Calculated properties

formula	space group	functional	result
AsS5Y6	C2/m	r²SCAN	interband ε2 (0.5 eV) 15; interband ε2 (0.75 eV) 4.0; interband ε2 (1 eV) 1.9; interband ε2 (1.25 eV) 1.3; interband ε2 (1.5 eV) 1.1; interband ε2 (2 eV) 0.95
Nb3S4	P-3m1	r2SCAN+rVV10	interband ε2 (0.5 eV) 6.6; interband ε2 (0.75 eV) 8.6; interband ε2 (1 eV) 12; interband ε2 (1.25 eV) 12; interband ε2 (1.5 eV) 12; interband ε2 (2 eV) 11
Ga3NiY	I-4m2	r²SCAN	interband ε2 (0.5 eV) 39; interband ε2 (0.75 eV) 30; interband ε2 (1 eV) 24; interband ε2 (1.25 eV) 18; interband ε2 (1.5 eV) 18; interband ε2 (2 eV) 15
In3NiSn	C2/m	r²SCAN	interband ε2 (0.5 eV) 143; interband ε2 (0.75 eV) 81; interband ε2 (1 eV) 48; interband ε2 (1.25 eV) 37; interband ε2 (1.5 eV) 37; interband ε2 (2 eV) 27
Ga4Mg3Rh	C2/m	r²SCAN	interband ε2 (0.5 eV) 76; interband ε2 (0.75 eV) 68; interband ε2 (1 eV) 41; interband ε2 (1.25 eV) 31; interband ε2 (1.5 eV) 29; interband ε2 (2 eV) 23
ordered Ba1.5Sr1.5Ag2	Amm2	r²SCAN	interband ε2 (3 eV) 4.9; interband ε2 (5 eV) 2.6
BaGe4LaNi2	Amm2	r²SCAN	interband ε2 (3 eV) 12; interband ε2 (5 eV) 8.8
Ag3Ga3Zn	P63/m	r²SCAN	interband ε2 (0.5 eV) 167; interband ε2 (0.75 eV) 89; interband ε2 (1 eV) 77; interband ε2 (1.25 eV) 70; interband ε2 (1.5 eV) 46; interband ε2 (2 eV) 25
Fe5NbV4	P4/mmm	r²SCAN	interband ε2 (3 eV) 23; interband ε2 (5 eV) 9.8
Hf5Rh4Ru	P4/mmm	r²SCAN	interband ε2 (0.5 eV) 60; interband ε2 (0.75 eV) 29; interband ε2 (1 eV) 13; interband ε2 (1.25 eV) 12; interband ε2 (1.5 eV) 13; interband ε2 (2 eV) 8.2
Ni2PdGe2	Immm	r²SCAN	interband ε2 (3 eV) 11; interband ε2 (5 eV) 13
BaCa2PtY	P4/mmm	r²SCAN	interband ε2 (0.5 eV) 42; interband ε2 (0.75 eV) 35; interband ε2 (1 eV) 26; interband ε2 (1.25 eV) 22; interband ε2 (1.5 eV) 15; interband ε2 (2 eV) 12
Au2NiPd	P4/mmm	r²SCAN	interband ε2 (0.5 eV) 148; interband ε2 (0.75 eV) 82; interband ε2 (1 eV) 49; interband ε2 (1.25 eV) 35; interband ε2 (1.5 eV) 26; interband ε2 (2 eV) 17
AsPtS2Y4	P2/m	r²SCAN	interband ε2 (3 eV) 7.7; interband ε2 (5 eV) 8.0
Ba2Pd3InSn4	P-4m2	r²SCAN	interband ε2 (0.5 eV) 76; interband ε2 (0.75 eV) 37; interband ε2 (1 eV) 30; interband ε2 (1.25 eV) 18; interband ε2 (1.5 eV) 14; interband ε2 (2 eV) 15
AuNiSn4Sr2	Amm2	r²SCAN	interband ε2 (3 eV) 15; interband ε2 (5 eV) 6.5